Computed values

Ca4Pd4AlCd (Pmmm); PET-OMat-S (machine-learned potential); bulk elastic modulus: 59 GPa
Y2Pt3PdGa2 (P3m1); DFT (PBEsol); bulk elastic modulus: 139 GPa
CaNiSi2 (R-3m); DFT (PBEsol); bulk elastic modulus: 91 GPa
Ti3WCN2 (Imm2); PET-OMAD-S (machine-learned potential); bulk elastic modulus: 244 GPa
wurtzite AlSb; PET-OMat-S (machine-learned potential); bulk elastic modulus: 47 GPa [experimental value: AlSb (F-43m): bulk modulus 59.2 GPa]
BaAl2TiO6 (R-3); MACE-MPA-0+D3(BJ) (machine-learned potential); bulk elastic modulus: 111 GPa
CoNi2Ag3In6 (Pm); SevenNet-0 (machine-learned potential); bulk elastic modulus: 81 GPa
ordered Ba2AuSb0.5P0.5 (P2/m), in the Ba4Au2AsP lattice; PET-OMat-S+D3(BJ) (machine-learned potential); bulk elastic modulus: 30 GPa
L21 ZrCo2Ga; r2SCAN meta-GGA; bulk elastic modulus: 171 GPa
Hf5CoZn4 (P4/mmm); PET-OMat-S (machine-learned potential); bulk elastic modulus: 121 GPa
Fe2AgGa3 (P4/mmm); MACE-MPA-0 (machine-learned potential) (remark: doubtful: it relaxed to a cell whose proportions differ from the given one's by over 8%); bulk elastic modulus: 104 GPa
vacancy-ordered double perovskite Rb2SeBr6; r2SCAN meta-GGA; bulk elastic modulus: 14 GPa